Calculated properties

cubic boron arsenide, Sb atom occupying a B lattice site (Sb<sub>B</sub>), neutral defects at 1e20 cm⁻³ by HSE06 (partly with r2SCAN force constants) + T-matrix and Boltzmann transport (remark: the same calculation in r2SCAN missed its lab check; rough, as its electronic state depends on the k-points; rough, as an atom is too loosely held to be harmonic; the force constants are rough) → lattice thermal conductivity (LTC) at T = 200 K 101 W/mK, lattice thermal conductivity (LTC) at T = 400 K 84.7 W/mK, lattice thermal conductivity (LTC) at T = 600 K 74.8 W/mK
2H-aluminum nitride, H–Sc complex (H<sub>i</sub>–Sc<sub>Al</sub>), charge -1, Cs symmetry, local vibrational mode: the 3rd highest of 3 by r2SCAN → harmonic vibrational wavenumber 1298 1/cm, harmonic frequency with the defect's H replaced by D 956 1/cm
silicon (100) surface, 2×1 dimer reconstruction, with one hydrogen atom on each dimer atom, reaction Si-H* + B2H6 → Si-B2H5* + H2, 1.18 nm² periodic slab, gas held at 10 Pa by transition-state theory on HSE06-D3(BJ)//r2SCAN+rVV10 (remark: r2SCAN+rVV10 missed its lab check on sticking probabilities; a lower path may exist; other bonds change too) → activation energy of the reaction from the adsorbed state, from the local Arrhenius slope at 250 °C 1.35 eV, log10 k<sub>fwd</sub> (k<sub>fwd</sub> in s⁻¹, adsorbed reactant) at 250 °C -0.5, lg(k<sub>rev</sub>/s⁻¹), T = 250 °C 11.9, log10 γ (γ = reaction probability per collision) at 250 °C -13.4
perovskite SrTiO<sub>3</sub> with 1 Mg_Ti and 2 Nb_Ti substitutions in 4 formula units, most favorable arrangement found, cell and ions relaxed, space group P1, referred to pseudo-cubic axes a ≤ b ≤ c by PBEsol (remark: not checked against measurements) → lattice constant a 3.944 angstrom, b-axis lattice constant 3.964 angstrom, unit cell parameter c 3.972 angstrom, formula-unit volume 62.10 Å³, average bond angle at anions shared by neighboring octahedra 164.3 °, max. cell-angle deviation from 90° 0.1 °